Calculated properties

PET-OMAD-S (machine-learned potential) predicts that Al4NbTaTi2 (I4/mmm) has a bulk modulus B_0 of 127 GPa.
rMS-RPBEl gives the neutral Si vacancy (V(Si)) (site 2 of 5) in Si5Sn3 (Pm) (32-atom cell, Sn-rich) (remark: doubtful: it includes the strain energy of another functional's geometry) a formation enthalpy of 1.93 eV.
HSE predicts that a (10-10)-oriented Ag3Cu surface (R-3m) (8.1 Å film) has a work function of 4.12 eV.
HSE predicts that NiAg7Au4In4 (P-43m) has a computed energy gap of 0.00 eV.
r2SCAN+rVV10 predicts that neutral interstitial C (C(i)) in Al8CoSc2 (P4/mmm) (33-atom cell, from the pure elements) has a formation enthalpy of 0.78 eV.
GGA-PBEsol gives substitutional Hf on the U site (Hf(U)) in U3O8 (uranium(V,VI) oxide) (P-62m) (11.1% Hf) a cell parameter a of 6.701 Å, a c of 4.101 Å, a mean dopant-site bond length (CN = 6) of 2.126 Å and a relative variation of the volume per atom of -1.626 %.
r²SCAN predicts that AgCa4Mg3Sr4 (P1) has an average distance between Mg and its 8 nearest neighbours of 3.480 Å.
r²SCAN predicts that a (11-20)-oriented CaSb2Ti surface (R3m) (6.0 Å film) has an ionization energy of 3.50 eV.
EAM (force field) gives a (11-20)-oriented Co3Ni3Pd2 surface (R3m) (6.4 Å film) a specific surface energy of 1.90 J/m2.
PET-OMAD-S (machine-learned potential) predicts that a neutral La vacancy (14-fold site) in La9In3C2 (P-3m1) (28-atom cell, from the pure elements) has a formation enthalpy of 1.64 eV.
GGA-PBEsol gives In substituting for Ti in baddeleyite-type TiO2 (P21/c) (1 in 8) (remark: doubtful) a net μ_spin per cell of 0.468 μB and a maximum atom-resolved spin moment of 0.066 μB.
GGA-PBEsol predicts that a (110)-oriented Al5CoRu4 surface (P4/mmm) (6.3 Å film) has a N(E) within ~0.2 eV of E_F of 1.060 states/eV per atom, a spin polarization near the Fermi level of -8.63 % and a maximum atom-resolved spin moment of 0.589 μB.
MACE-MPA-0 (machine-learned potential) predicts that Ba3Bi2Li3Sb (P-62m) has a C44 of 22.52 GPa, a highest Γ-point phonon frequency of the simulation cell of 239.8 1/cm, a Poisson's ratio (Voigt–Reuss–Hill average) of 0.238, a longitudinal wave velocity of the polycrystalline aggregate of 2.941 km s⁻¹, an aggregate shear-wave velocity V_S of 1.724 km s⁻¹ and a Debye temperature from elastic constants of 176.7 K.
BEEF-vdW gives MnNi5Sb (P4/mmm) a N(E) within ~0.4 eV of E_F of 0.867 states/eV per atom, a spin polarization near the Fermi level of 22.14 % and a maximum atom-resolved spin moment of 3.250 μB.
r²SCAN gives a (110)-oriented CrCs2F6Na surface (Fm-3m) (12.2 Å film) a maximum atom-resolved spin moment of 2.558 μB.
HSE predicts that Ag2AsPRb4 (Amm2) has a computed energy gap of 1.74 eV.
HSE predicts that a (10-10)-oriented Sc4SiZn3 surface (R-3m) (6.7 Å film) (remark: doubtful: it includes the strain energy of another functional's geometry) has a specific surface energy of 1.47 J/m2.
HSE predicts that a neutral Sc antisite on the Mg site (Sc(Mg)) in MgPd6Sc (P4/mmm) (32-atom cell) has a N(E) within ~0.4 eV of E_F of 0.536 states/eV per atom.
rMS-RPBEl gives a (110)-oriented InNbZr2 surface (P4/mmm) (12.4 Å film) a N(E) within ~0.2 eV of E_F of 1.165 states/eV per atom.
HSE gives BaCa2Br6 (P-31m) a formation energy from the elements of -2.34 eV per atom.
GGA-PBEsol gives the (101) surface of Zr2Ta2Rh (I4/mmm) (13.0 Å film) a computed energy gap of 0.00 eV.
r²SCAN predicts that a (11-20)-oriented Co3Fe2Pd3 surface (P3m1) (5.3 Å film) has a work function of 4.48 eV.
HSE predicts that a (010)-oriented Pb5STe4 surface (C2/m) (6.7 Å film) has a computed energy gap of 0.40 eV.
GGA-PBEsol predicts that a neutral B vacancy in Ti3Co5B2 (P4/mbm) (40-atom cell) has a N(E) within ~0.4 eV of E_F of 0.608 states/eV per atom.
GGA-PBEsol predicts that LaPt3Au (Imm2) has a formation energy from the elements of -0.48 eV per atom.
vdW-DF3-opt2 gives a (001)-oriented Co4Ge6Mg surface (I-42m) (8.6 Å film) (remark: doubtful: the average over energy may be far from the value at the Fermi level itself, and can even change the other way) a N(E) within ~0.2 eV of E_F of 0.402 states/eV per atom.
HSE predicts that Ga2HfZn2 (Cmcm) has a computed energy gap of 0.00 eV.
HSE gives Al3CuRh4 (Pmmm) a N(E) within ~0.4 eV of E_F of 0.290 states/eV per atom.
HSE gives Al6Cu3Ir (P3m1) a N(E) within ~0.2 eV of E_F of 0.143 states/eV per atom.
r²SCAN gives substitutional Be on the Si site (Be(Si)) in BaSi2 (barium silicide) (P4_332) (6.25% Be) a cell parameter a of 6.718 Å, a mean dopant-site bond length (CN = 3) of 2.359 Å and a relative variation of the volume per atom of -0.964 %.
PBEsol+DMFT gives InTi3 (Pm-3n) a maximum dynamically screened moment of a d shell in the paramagnetic state of 0.285 μB and a largest instantaneous d-shell moment m_inst of 1.687 μB.
RS-DDH predicts that a neutral Mn interstitial in MnWO4 (Cmcm) (36-atom cell) (remark: not the ground state) has a computed ε(lowest unoccupied) − ε(highest occupied) of 1.553 eV, a net μ_spin per cell of 33 μB and a maximum atom-resolved spin moment of 4.396 μB.